First-principles data

Q: What does rVV10 give for a neutral selenium-on-chromium antisite (next to 3 S and 3 Se) in ordered CrS1.5Se0.5 in P3m1, no. 156 (24-site supercell) (remark: doubtful)?
A: The total spin moment m_s of the cell is 0.264 μB and the largest single-site spin moment (m_max) is 1.661 μB.

Task: estimate the BLYP result for As substituting for Se in YSeF in P63/mmc (1 in 8) (remark: doubtful: the moment doesn't fit the electron count, so bands are partly filled on this k-mesh).
Answer: total spin moment m_s of the cell 0.778 μB and largest single-site spin moment (m_max) 0.328 μB

Task: estimate the LDA+U result for scandium incorporated on the titanium sublattice in ordered Hf0.5Ti0.5O2 in Pnc2, no. 30 (1/4 substitution).
Answer: total spin moment m_s of the cell 0.933 μB and largest single-site spin moment (m_max) 0.130 μB

Task: estimate the DD-r2SCANH result for silicon incorporated on the phosphorus sublattice in Fr4ZnP2 in R-3m, no. 166 (1/8 substitution).
Answer: total spin moment m_s of the cell 1 μB and largest single-site spin moment (m_max) 0.194 μB

Task: estimate the DFT-PBEsol result for fluorine incorporated on the oxygen sublattice (site 2 of 3) in LiTaO3 (lithium tantalate) in P-1, no. 2 (1/18 substitution).
Answer: total spin moment m_s of the cell 1 μB and largest single-site spin moment (m_max) 0.193 μB

Task: estimate the DFT-PBEsol result for oxygen incorporated on the nitrogen sublattice (site 4 of 5) in ordered Sc0.2Al0.8N in Cm, no. 8 (1/15 substitution) (remark: doubtful).
Answer: total spin moment m_s of the cell 0.251 μB and largest single-site spin moment (m_max) 0.031 μB

Q: What does r2SCAN+rVV10 give for a neutral sulfur vacancy (next to 1 Ag and 3 Cr) in Ag2Cr3TaS8 in R-3m, no. 166 (28-site supercell)?
A: The total spin moment m_s of the cell is 18 μB and the largest single-site spin moment (m_max) is 2.935 μB.

Q: What does DFT-PBEsol give for bismuth incorporated on the tellurium sublattice in Cs2Mn3Te4 in Ibam, no. 72 (1/16 substitution) (remark: not the ground state; doubtful: it relaxed to a cell whose proportions differ from the given one's by over 8%)?
A: The total spin moment m_s of the cell is 55.5 μB and the largest single-site spin moment (m_max) is 4.321 μB.

Task: estimate the AM05+U result for a neutral manganese vacancy in MnO (manganese monoxide) in R-3m, no. 166 (biaxial ε_∥ = -3.6% on (0001), 28 atoms/cell).
Answer: total spin moment m_s of the cell 3 μB and largest single-site spin moment (m_max) 4.591 μB

Q: What does r2SCAN+rVV10 give for a neutral Ge vacancy (next to 3 Te) in Ge2Bi2STe4 in R3m (36-atom cell) (remark: doubtful)?
A: The total spin moment m_s of the cell is 0.222 μB and the largest single-site spin moment (m_max) is 0.066 μB.

Task: estimate the DFT-PBEsol result for thallium incorporated on the lead sublattice (3-fold site) in Pb3O4 (lead(II,IV) oxide) in P42/mbc, no. 135 (1/12 substitution).
Answer: total spin moment m_s of the cell 0.993 μB and largest single-site spin moment (m_max) 0.127 μB

Task: estimate the DFT-r2SCAN result for Ti substituting for La in Ba2LaRuO6 in R-3 (1 in 4) (remark: not the ground state).
Answer: total spin moment m_s of the cell 11 μB and largest single-site spin moment (m_max) 1.809 μB

Task: estimate the DFT-r2SCAN result for germanium incorporated on the arsenic sublattice in Cs2Al2As2O9 in P-1, no. 2 (1/4 substitution).
Answer: total spin moment m_s of the cell 1 μB and largest single-site spin moment (m_max) 0.767 μB

Task: estimate the TASK result for phosphorus incorporated on the oxygen sublattice (next to 4 La) in La6MoO12 in R-3, no. 148 (1/24 substitution).
Answer: total spin moment m_s of the cell 1 μB and largest single-site spin moment (m_max) 0.367 μB

Q: What does DFT (LDA) give for a neutral carbon-on-boron antisite in RbBC4N4 (rubidium tetracyanoborate) in I41/a, no. 88 (40-site supercell)?
A: The total spin moment m_s of the cell is 1 μB and the largest single-site spin moment (m_max) is 0.129 μB.

Q: What does DFT-r2SCAN give for phosphorus incorporated on the oxygen sublattice (site 6 of 8) in ordered AlTa0.5Nb0.5O4 in Cm, no. 8 (4.17% P doping)?
A: The total spin moment m_s of the cell is 1 μB and the largest single-site spin moment (m_max) is 0.319 μB.

Q: What does DFT-r2SCAN give for chlorine incorporated on the oxygen sublattice in TiVO3 in R-3, no. 148 (1/24 substitution)?
A: The total spin moment m_s of the cell is 1 μB and the largest single-site spin moment (m_max) is 2.065 μB.

Q: What does DFT-PBEsol give for a neutral gallium vacancy (site 1 of 6) in Ga6P3As2Sb in Pm, no. 6 (24-site supercell) (remark: doubtful: the moment doesn't fit the electron count, so bands are partly filled on this k-mesh)?
A: The total spin moment m_s of the cell is 0.730 μB and the largest single-site spin moment (m_max) is 0.107 μB.

Q: What does DFT (LDA) give for a neutral phosphorus vacancy in Cs2Al2P2O9 in P-1, no. 2 (45-site supercell)?
A: The total spin moment m_s of the cell is 1 μB and the largest single-site spin moment (m_max) is 0.605 μB.

Q: What does DFT-r2SCAN give for Li substituting for Mn (next to 4 Co and 4 Mn) in Mn2CoAl in F-43m (1 in 16)?
A: The total spin moment m_s of the cell is 58 μB and the largest single-site spin moment (m_max) is 3.550 μB.

Q: What does DFT (LDA) give for tellurium incorporated on the arsenic sublattice in K4Na2AsBi in P-6m2, no. 187 (1/4 substitution) (remark: doubtful)?
A: The total spin moment m_s of the cell is 0.002 μB and the largest single-site spin moment (m_max) is 0.000 μB.

Q: What does DFT-PBEsol give for antimony incorporated on the tellurium sublattice in Rb3TeF in Pm-3m, no. 221 (1/7 substitution)?
A: The total spin moment m_s of the cell is 1 μB and the largest single-site spin moment (m_max) is 0.645 μB.

Q: What does DFT-r2SCAN give for a neutral rubidium vacancy (9-fold site) in Rb2PdSSe in Cmc21, no. 36 (30-site supercell) (remark: doubtful)?
A: The total spin moment m_s of the cell is 0.996 μB.

Q: What does WC give for neutral fluorine at an interstitial site in B2PSb in R3m, no. 160 (32-site supercell) (remark: doubtful: the moment doesn't fit the electron count, so bands are partly filled on this k-mesh)?
A: The total spin moment m_s of the cell is 0.636 μB and the largest single-site spin moment (m_max) is 0.175 μB.

Task: estimate the DFT-PBEsol result for a neutral vanadium vacancy in PbBiVO5 in P-1, no. 2 (32-site supercell).
Answer: total spin moment m_s of the cell 1 μB and largest single-site spin moment (m_max) 0.287 μB

Task: estimate the DFT-PBEsol result for antimony incorporated on the iron sublattice (15-fold site) in η-Fe5Si3 (1/20 substitution) (remark: doubtful).
Answer: total spin moment m_s of the cell 25.95 μB

Task: estimate the PBEsol+SOC result for a neutral aluminum vacancy (6-fold site) in MgGaAlO4 in Cm, no. 8 (28-site supercell).
Answer: total spin moment m_s of the cell 3 μB, largest single-site spin moment (m_max) 0.557 μB and largest magnitude of the atomic orbital moment μ_L 0.004 μB

Q: What does mTASK give for lanthanum incorporated on the strontium sublattice in SrMgSe2 in R-3m, no. 166 (1/7 substitution)?
A: The total spin moment m_s of the cell is 0.994 μB and the largest single-site spin moment (m_max) is 0.321 μB.

Task: estimate the DFT-PBEsol result for F substituting for Si in diamond cubic Si in Fd-3m (1 in 32).
Answer: total spin moment m_s of the cell 1.002 μB and largest single-site spin moment (m_max) 0.188 μB

Task: estimate the DFT-PBEsol result for niobium incorporated on the molybdenum sublattice (site 1 of 2) in ordered W0.5Mo0.5S2 in Cm, no. 8 (1/6 substitution) (remark: doubtful).
Answer: total spin moment m_s of the cell 0.000 μB and largest single-site spin moment (m_max) 0.000 μB

Q: What does r2SCAN+rVV10 give for S substituting for O (2-fold site) in NiZnGeO4 in Cmcm (1 in 16) (remark: not the ground state)?
A: The total spin moment m_s of the cell is 8 μB and the largest single-site spin moment (m_max) is 1.704 μB.

Q: What does DFT-PBEsol give for a neutral barium vacancy (10-fold site) in Ba3InS4Cl in I4/mcm, no. 140 (36-site supercell) (remark: doubtful: the moment doesn't fit the electron count, so bands are partly filled on this k-mesh)?
A: The total spin moment m_s of the cell is 0.749 μB and the largest single-site spin moment (m_max) is 0.041 μB.